Task: estimate the optB88-vdW//r2SCAN+rVV10 result for (cyclopentadienyl)tris(dimethylamido)hafnium adsorbed on a full inhibitor layer of benzotriazole (bound by benzotriazole + OH* → C6H4N3* + H2O; 4.2 per nm²) on a-HfO2 with a surface OH coverage of 6.7 per nm² (simulation cell cross-section 1.19 nm²) (remark: not checked against measurements; one patch of a glass that a learned potential made).
Answer: molecular adsorption energy (negative if bound) -1.19 eV

Task: estimate the transition-state theory on r2SCAN+rVV10 result for the reaction F* + MoCl5 → Cl* + MoFCl4 on F-covered TiN(111) with all sites of the next N plane occupied by F (0.93 nm² surface unit cell, gas-phase pressure of 10 Pa) (remark: this method missed its lab check on sticking probabilities; an approximate top, which may be no true saddle; with estimated vibrations).
Answer: activation energy of the reaction from the adsorbed state, from the local Arrhenius slope at 250 °C 0.92 eV, log10 of the prefactor of the reaction from the adsorbed state in s⁻¹ at 250 °C 11.8, log10 of the first-order rate constant for reaction of the adsorbed species, in s⁻¹, at 250 °C 2.9, log10 of the back-reaction rate constant in s⁻¹ at 250 °C -0.3 and log10 of the reaction probability at 250 °C -6.9

Task: estimate the transition-state theory on r2SCAN+rVV10 result for tetrakis(dimethylamido)hafnium adsorbed on a full inhibitor layer of pentanenitrile (bound by BuCN → C5H8N* + ½ H2; 2.7 per nm²) on clean W(110) (1.48 nm² surface unit cell, gas-phase pressure of 10 Pa) (remark: not checked against measurements; with estimated vibrations).
Answer: log10 θ_mol,eq (fractional, non-reactive) at 250 °C -7.3